DD-r2SCAN run on beta-Ga2O3 (space group C2/m), Ag on Ga's site, on the Ga site with 6 O neighbours at a mean 2.00 Å, net spin 2 μB at charge 0 and 1 μB at charge -1 (remark: the host also self-traps holes; such barriers missed their lab check, and real ones can be far lower) finished: Eb,p (classical, CC diagram, q = -1 before capture) = 1.15 eV, ΔEb for h⁺ capture (Marcus), initial charge state -1 = 0.80 eV